Computed values

Cr<sub>2</sub>MoO<sub>9</sub> [Cmmm]; PBEsol; density of states N(E) averaged over approximately E<sub>F</sub> ± 0.4 eV: 0.322 states/eV per atom
Pt4GeSi3 [Cmc21], +0.5% biaxial strain in the (001) plane; TPSS; density of states N(E) averaged over approximately E<sub>F</sub> ± 0.4 eV: 0.263 states/eV per atom
WGeSi [Ibam], -1.2% [010] uniaxial strain; r²SCAN; density of states N(E) averaged over approximately E<sub>F</sub> ± 0.4 eV: 0.157 states/eV per atom; elastic strain energy: 2.912 meV atom⁻¹; uniaxial stress (+ tensile, − compressive): -5.366 GPa
LuVCd [Fmm2]; PBE; density of states N(E) averaged over approximately E<sub>F</sub> ± 0.4 eV: 0.631 states/eV per atom; maximum local spin moment: 2.386 Bohr magnetons
NbCoAl<sub>2</sub> [P4/mmm], spins antiparallel between neighbouring (110) planes; PBEsol; density of states N(E) averaged over approximately E<sub>F</sub> ± 0.4 eV: 0.646 states/eV per atom; maximum local spin moment: 0.960 Bohr magnetons; ΔE vs. the FM-initialized calculation: -50.84 meV per Co atom
Ta<sub>4</sub>NbCr<sub>3</sub>C<sub>4</sub> [Pm], strained +5.4% in shear between [001] and [010]; SCAN; density of states N(E) averaged over approximately E<sub>F</sub> ± 0.4 eV: 0.521 states/eV per atom; elastic strain energy: 18.33 meV atom⁻¹; shear component of the stress tensor: 8.866 GPa
NbZrGe<sub>2</sub>O<sub>8</sub> [I-4m2]; PBE; density of states N(E) averaged over approximately E<sub>F</sub> ± 0.4 eV: 0.299 states/eV per atom
PtNi<sub>3</sub>Ge<sub>4</sub> [Pmc2<sub>1</sub>], +1.5% [100] uniaxial strain; WC; density of states N(E) averaged over approximately E<sub>F</sub> ± 0.4 eV: 0.314 states/eV per atom; uniaxial stress (+ tensile, − compressive): 1.120 GPa